Br1 H1 O1 Sr1 (space group No. 186) by DFT-r2SCAN -> electron effective mass m* 0.36 mₑ
beta-magnesium molybdate, ε = +4.5% along [100], all other strain components zero by DFT-r2SCAN -> electron effective mass m* 3.40 mₑ
Cd4 Se7 Te1 Zn4 (space group No. 25) by MS0 -> electron effective mass m* 0.10 mₑ
S2 Sc2 Se3 Zn2 (space group No. 164) by HSE06+D3(BJ) -> electron effective mass m* 0.56 mₑ
ScGeBiTe4, sheet by DFT-r2SCAN -> electron effective mass m* 0.52 mₑ
La1 O8 Ta2 Y1 (space group No. 5), -1% (001) biaxial strain by DFT-r2SCAN (remark: doubtful) -> electron effective mass m* 1.40 mₑ
Li2 Na1 Rh3 S6 (space group No. 148), uniaxial strain ε = +0.8% along [0001] by mTASK -> electron effective mass m* 0.67 mₑ
Al1 La1 O1 Se2 (space group No. 129) by MGGAC -> electron effective mass m* 1.23 mₑ
C$_{22}$H$_{14}$N$_{2}$ (space group No. 14) by DFT (LDA) -> electron effective mass m* 1.57 mₑ
Ga1 Mg1 S1 Sc1 Se2 Te1 (space group No. 1) by SG4 -> electron effective mass m* 0.62 mₑ
F6 Ir1 Y1 (space group No. 148) by DFT-PBEsol (remark: doubtful) -> electron effective mass m* 1.15 mₑ
Cs2 Hg1 Se2 (space group No. 12), +2.4% (001) biaxial strain by DFT-r2SCAN -> electron effective mass m* 0.41 mₑ
Cl2 Li1 O4 Sb3 (space group No. 38) by r²SCAN+D4 -> electron effective mass m* 0.57 mₑ
Li1 O8 P3 (space group No. 12) by SCAN (remark: doubtful) -> electron effective mass m* 0.75 mₑ
N-Nb2O5 (space group C2/m) by mTASK -> electron effective mass m* 0.71 mₑ; vs expt.: Nb2O5 (phase not stated): electron mass 3 m_e (density-of-states)
orthorhombic lead dichloride, [010], [100] shear strain component = +2.25% by mTASK -> electron effective mass m* 0.90 mₑ
Hf1 S1 Se1 (space group No. 12), at a pressure of 6 GPa by r²SCAN+D3(BJ) -> electron effective mass m* 0.47 mₑ
Cd3Zn2Te4Se (space group Cm), at 1.5 GPa by vdW-DF -> electron effective mass m* 0.08 mₑ
tetragonal LiYO$_{2}$ by DFT-r2SCAN -> electron effective mass m* 0.50 mₑ
Al3 In2 N5 (space group No. 12), +2% (001) biaxial strain by TM -> electron effective mass m* 0.20 mₑ
Al1 As1 H1 Rb1 (space group No. 186) by revTPSS -> electron effective mass m* 0.39 mₑ
In3 N7 Sc4 (space group No. 139), at a pressure of 12 GPa by DFT-PBEsol (remark: doubtful: the gap is so narrow that the bands may be inverted) -> electron effective mass m* 0.26 mₑ
Mg2 N4 Si1 Sn1 (space group No. 121), at a pressure of 1.5 GPa by DFT-r2SCAN -> electron effective mass m* 0.26 mₑ
Ba1 Ge1 O6 Te1 (space group No. 188) by DFT-r2SCAN -> electron effective mass m* 0.50 mₑ